Computed values

Ti2Se3 in R-3, #148 by mBEEF → DOS near E_F (about ±0.4 eV) 0.643 states/eV per atom
Zr4Ir4FeCoNi2Al4 in I-42m, #121 by DFT-PBEsol → DOS near E_F (about ±0.4 eV) 0.517 states/eV per atom, near-E_F spin polarization 19.26 %, largest local spin magnetic moment μ_spin 1.001 μB, E_MAE (easy axis > 0) -0.013 meV/atom, MAE density (easy axis if positive) -0.144 MJ/m³, element-resolved orbital moment for the most magnetic element 0.019 μB